Task: estimate the r²SCAN result for C on O's site with added H near the interface of amorphous Al2O3 on β-Ga2O3(-201) (3.4 Å into the β-Ga2O3 from interface 1) (remark: one site in one model; the passivant doesn't stay bonded at the defect; includes a wider rearrangement of the stack; an unsure charge correction; the same calculation in HSE06 missed its lab check).
Answer: transition level above valence band of β-Ga2O3 (+5/+3) 1.37 eV